DFT results

Within DFT (r2SCAN), NbO [Pm-3m, no. 221] (uniaxial strain ε = -1.5% along [111]) is found to have a density of states within about 0.2 eV of the Fermi level of 0.334 states/eV per atom, an energy relative to the unstrained cell of 2.890 meV/atom and a uniaxial stress, positive in tension of -4.787 GPa.
Hf<sub>2</sub>TiSiO<sub>8</sub> [P2/m, no. 10] (at 3 GPa) was studied in DFT-PBEsol, where its volume equals 10.7 Å³ per atom.
Within PBEsol+DMFT, CoPd<sub>4</sub>Zn [P4/mmm, no. 123] (at 12 GPa) is found to have a largest lasting moment of a d shell in the paramagnet of 1.840 μB and a largest instantaneous moment of a d shell of 1.964 μB.
Within DFT-PBEsol, Sc<sub>5</sub>Pt<sub>4</sub>Zn [P4/mmm, no. 123] is found to have a volume of 17.4 Å³ per atom.
Nb<sub>2</sub>PtPd<sub>3</sub> [Pmm2, no. 25] ((100) in-plane biaxial strain of +1.5%) was studied in DFT (r2SCAN), where its longest distance from Pt to its first shell of neighbours equals 2.878 Å and its strain normal to the (100) plane equals -1.294 %.
Sc<sub>2</sub>RuIr [Fm-3m, no. 225] was studied in hybrid DFT (HSE06), where its density of states within about 0.2 eV of the Fermi level equals 0.398 states/eV per atom, its mean Fermi velocity equals 8.608 10⁵ m/s, its shear modulus (Hill average) equals 86.23 GPa, its Young's modulus (Hill average) equals 221.3 GPa, its elastic constant C11 equals 309.0 GPa and its elastic constant C12 equals 100.7 GPa.
Within TM, B<sub>4</sub>N<sub>2</sub>PBi [Cm, no. 8] (remark: doubtful: it includes the strain energy of another functional's geometry) is found to have an energy of formation of 0.11 eV per atom.
Within mTASK, PbAl<sub>2</sub>ZrO<sub>6</sub> [R32, no. 155] is found to have a computed band gap of 3.16 eV.